Calculated properties

transition-state theory on r2SCAN+rVV10 predicts that the reaction [C4H11O3Si]* + Mo(CO)6 → [C4H11O3Si]Mo(CO)5* + CO at a full inhibitor layer of butyltrihydroxysilane (bound by Si(nBu)(OH)3 + OH* → SiC4H11O3* + H2O; 3.6 per nm²), less one molecule per cell, on amorphous Al2O3 with 7.2 OH per nm² (1.11 nm² cell, gas at 10 Pa) (remark: not checked against measurements; one patch of a glass that a learned potential made; the reference layer relaxed to a lower form; the slab has a lower form; with estimated vibrations) has a lg(r_net / s⁻¹) per site, competing pathways excluded, T = 150 °C of -8.9, a lg(r_net / s⁻¹) per site, competing pathways excluded, T = 250 °C of -7.2 and a lg(r_net / s⁻¹) per site, competing pathways excluded, T = 350 °C of -6.0.
transition-state theory on optB88-vdW//r2SCAN+rVV10 gives the reaction N-H* + HfCp2Cl2 → N-Hf(C5H5)2Cl* + HCl (HfCp2Cl2 = dichlorobis(cyclopentadienyl)hafnium) at a full inhibitor layer of acetylacetone (enol) (bound by Hacac + NH2* → C5H7O2* + NH3; 3.4 per nm²), less one molecule per cell, on a-Si3N4 slab terminated by NH2 (4.3 nm⁻²) and NH (4.3 nm⁻²) (1.16 nm² cell, gas at 10 Pa) (remark: not checked against measurements; from a constrained structure, not a true saddle; its edge-sharing tetrahedra may be unusually reactive; one patch of a glass that a learned potential made; the products lie above the transition state; the slab has a lower form; with estimated vibrations) a lg(r_net / s⁻¹) per site, competing pathways excluded, T = 150 °C of -21.4, a lg(r_net / s⁻¹) per site, competing pathways excluded, T = 250 °C of -17.4 and a lg(r_net / s⁻¹) per site, competing pathways excluded, T = 350 °C of -14.9.
transition-state theory on rev-vdW-DF2//r2SCAN+rVV10 predicts that the reaction [C6H17N2Si]* + Hf(NMe2)4 → NMe2* + [C6H17N2Si]Hf(NMe2)3* (Hf(NMe2)4 = tetrakis(dimethylamido)hafnium) at a full inhibitor layer of bis(dimethylamino)dimethylsilane (bound by SiMe2(NMe2)2 → SiC6H17N2* + ½ H2; 1.9 per nm²) on clean Ru(0001) surface (1.57 nm² cell, gas at 10 Pa) (remark: not checked against measurements; from a constrained structure, not a true saddle; the final products' energy is unknown; with estimated vibrations) has a lg(r_net / s⁻¹) per site, competing pathways excluded, T = 150 °C of -30.5, a lg(r_net / s⁻¹) per site, competing pathways excluded, T = 250 °C of -26.0 and a lg(r_net / s⁻¹) per site, competing pathways excluded, T = 350 °C of -22.9.
transition-state theory on ωB97M-V//r2SCAN+rVV10 predicts that the reaction O-H* + PH3 → O-PH2* + H2 on amorphous SiO2 with 4.1 OH per nm² (1.45 nm² cell, gas at 10 Pa) (remark: r2SCAN+rVV10 missed its lab check on sticking probabilities; one patch of a glass that a learned potential made; the slab has a lower form) has a lg(r_net / s⁻¹) per site, competing pathways excluded, T = 150 °C of -31.2, a lg(r_net / s⁻¹) per site, competing pathways excluded, T = 250 °C of -25.2, a lg(r_net / s⁻¹) per site, competing pathways excluded, T = 350 °C of -21.0 and a lg(r_net / s⁻¹) per site, competing pathways excluded, T = 450 °C of -18.0.
transition-state theory on r2SCAN+rVV10 predicts that the reaction MoCl5 → MoCl4* + Cl* at a full inhibitor layer of pivalic acid (bound by tBuCOOH → C5H9O* + O* + ½ H2; 2.6 per nm²) on bare Mo(110) (1.54 nm² cell, gas at 10 Pa) (remark: not checked against measurements; from a constrained structure, not a true saddle; other bonds change too; the adsorbed precursor is ionized, so this holds only at about one per cell; the inhibitors move aside, over an unknown barrier; the product can fall back, so it assumes a further step that takes 1 s; the top may be a constrained point on the way into the layer; with estimated vibrations) has a lg(r_net / s⁻¹) per site, competing pathways excluded, T = 250 °C of 4.1, a lg(r_net / s⁻¹) per site, competing pathways excluded, T = 400 °C of 2.7 and a lg(r_net / s⁻¹) per site, competing pathways excluded, T = 550 °C of -0.4.
transition-state theory on r2SCAN+rVV10 predicts that the reaction [C4H9S]* + MoO2Cl2 → Cl* + [C4H9S]MoO2Cl at a full inhibitor layer of butanethiol (bound by BuSH → C4H9S* + ½ H2; 6.1 per nm²), less one molecule per cell, on clean Cu(111) surface (1.48 nm² cell, gas at 10 Pa) (remark: not checked against measurements; from a constrained structure, not a true saddle; the top may be a constrained point on the way into the layer; with estimated vibrations) has a lg(r_net / s⁻¹) per site, competing pathways excluded, T = 250 °C of 1.0, a lg(r_net / s⁻¹) per site, competing pathways excluded, T = 400 °C of 2.0 and a lg(r_net / s⁻¹) per site, competing pathways excluded, T = 550 °C of 2.5.
transition-state theory on rev-vdW-DF2//r2SCAN+rVV10 gives the reaction HfCp(NMe2)3 → C11H22HfN3* + H* (by C-H scission; HfCp(NMe2)3 = (cyclopentadienyl)tris(dimethylamido)hafnium) at a full inhibitor layer of trichloro(propyl)silane (bound by Si(nPr)Cl3 → SiC3H7* + 3 Cl*; 1.3 per nm²) on bare W(110) (1.48 nm² cell, gas at 10 Pa) (remark: not checked against measurements; assumes that the H is carried off; the inhibitors move aside, over an unknown barrier; with estimated vibrations) a lg(r_net / s⁻¹) per site, competing pathways excluded, T = 150 °C of -2.9, a lg(r_net / s⁻¹) per site, competing pathways excluded, T = 250 °C of -3.7 and a lg(r_net / s⁻¹) per site, competing pathways excluded, T = 350 °C of -4.2.
transition-state theory on rev-vdW-DF2//r2SCAN+rVV10 predicts that the reaction O-H* + RuO4 → O-RuO3(OH)* on hydroxylated wurtzite ZnO(0001), with 5.6 bridging OH per nm² (1.08 nm² cell, gas at 10 Pa) (remark: this method missed its lab check on sticking probabilities; a higher saddle may lie on the way; includes a rearrangement of the surface; other bonds change too; the path was followed in a higher electronic state; the polar slab has an unscreened field; the product can fall back, so it assumes a further step that takes 1 s) has a lg(r_net / s⁻¹) per site, competing pathways excluded, T = 150 °C of -3.9, a lg(r_net / s⁻¹) per site, competing pathways excluded, T = 250 °C of -5.5, a lg(r_net / s⁻¹) per site, competing pathways excluded, T = 350 °C of -6.6 and a lg(r_net / s⁻¹) per site, competing pathways excluded, T = 450 °C of -7.4.